Q: What does PET-OMAD-S (machine-learned potential) give for GeSc2Se2Te2 in Imm2, orthorhombic?
A: The volume is 25.4 Å³ per atom.

Task: estimate the CHGNet 0.3.0 (machine-learned potential) result for MgSi2 in R-3m, rhombohedral (+0.8% uniaxial strain along [0001]).
Answer: volume 19.6 Å³ per atom